When Gd2Mg15 (R-3m) is calculated with GGA-PBE, the magnetic moment is 0.00 μB/atom.
When cubic trilithium bismuthide is calculated with HSEsol, the magnetic moment is 0.00 μB/atom.
When orthorhombic perovskite lanthanum manganese oxide is calculated with PBE+U, the magnetic moment is 0.80 μB/atom.
We ran r2SCANh on Ca2YH7 (P-3m1) and found that its magnetic moment is 0.00 μB/atom.